{"formula": "Ca2RuO5", "sg": "P21/c", "xc": "r2SCAN meta-GGA", "formation energy [eV/atom]": -2.16}
{"formula": "Co₈NiGe (cobalt nickel germanide)", "sg": "Cmmm", "xc": "r2SCAN meta-GGA", "formation energy [eV/atom]": -0.01}
{"formula": "nickel monosilicide (NiSi)", "sg": "C2/m", "xc": "r2SCAN meta-GGA", "formation energy [eV/atom]": -0.45, "observed": "NiSi (Pnma): formation enthalpy -20.6 kcal/mol, or -0.447 eV/atom (298 K)"}
{"formula": "BiMnO3", "sg": "C2/c", "xc": "r2SCAN+U", "formation energy [eV/atom]": -1.69}
{"formula": "Ba₃YInSb₄ (barium yttrium indium antimonide)", "sg": "Pnnm", "xc": "HSE06 hybrid DFT", "formation energy [eV/atom]": -1.09}
{"formula": "La-Ru-Pb compound La₃RuPb", "sg": "P6₃/mmc", "xc": "r2SCAN meta-GGA", "formation energy [eV/atom]": -0.59}
{"formula": "SbB₂O₂F₅", "sg": "P-1", "xc": "r2SCAN meta-GGA", "formation energy [eV/atom]": -2.63}
{"formula": "ScGe3N5", "sg": "P21/m", "xc": "r2SCAN meta-GGA", "formation energy [eV/atom]": -0.57}